DFT-r2SCAN run on chalcopyrite copper gallium sulfide (I-42d, #122) finished: energy above competing phases = -68 meV/atom
DFT-PBE run on LiBaInP2 (C2/c) finished: energy above competing phases = -48 meV/atom
vdW-DF-cx run on magnesium alanate (P1, #1) finished: energy above competing phases = 70 meV/atom
DFT-r2SCAN run on Zn₄Cu₂PtRh (I4/mmm, #139) finished: energy above competing phases = 51 meV/atom, states at Fermi level = 0.28 per eV per atom
DFT-r2SCAN run on NiCoFe₂ (Fm-3m, #225) finished: energy above competing phases = 90 meV/atom, states at Fermi level = 1.29 per eV per atom
r²SCAN+rVV10 run on Sc₂KPS₂ (R-3m, #166) finished: energy above competing phases = 35 meV/atom
r²SCAN+rVV10 run on AgKCsSb (Ama2, #40) finished: energy above competing phases = 29 meV/atom
r²SCAN+rVV10 run on PdK₄Se₅ (Pmma, #51) finished: energy above competing phases = 27 meV/atom
r²SCAN+U run on V4OF6 (P4/mmm) finished: energy above competing phases = 345 meV/atom
DFT-r2SCAN run on SnCs₃F₅ (Pm, #6) finished: energy above competing phases = 23 meV/atom
DFT-r2SCAN run on Mn₃Ge₂As (Cmcm, #63) finished: energy above competing phases = 12 meV/atom, states at Fermi level = 0.32 per eV per atom
r²SCAN+rVV10 run on RbV2HTe2 (P4/mmm) finished: energy above competing phases = -62 meV/atom
r²SCAN+U run on Ni₂CdF₇ (C2/c, #15) finished: energy above competing phases = 35 meV/atom
r²SCAN+rVV10 run on Au₃BiI₆ (P-1, #2) finished: energy above competing phases = 25 meV/atom
r²SCAN+rVV10 run on LiAs₂O₃Cl (Cm, #8) finished: energy above competing phases = 19 meV/atom
DFT-PBE run on Ca₅As₂Te (I4/mcm, #140) finished: energy above competing phases = 34 meV/atom